- In-Ga-O in the amorphous phase (In:Ga at. ratio 2:1), In atom (bonded to 6 O; 3.41 Å from the defect) at an O vacancy holding two H (charge 0; as two H on metals; the missing O was bonded to 2 In and 1 Ga; nearest metals Ga at 1.9 Å, In at 2.0 Å, In at 2.1 Å, In at 3.4 Å and In at 3.8 Å): r²SCAN (remark: such values missed their lab check, which had only other elements; a learned potential made the glass; the structure isn't a minimum in HSE06; includes a lasting rearrangement of the glass) ¹¹⁵In C_Q 322 MHz, asymmetry parameter η of the electric field gradient tensor 0.82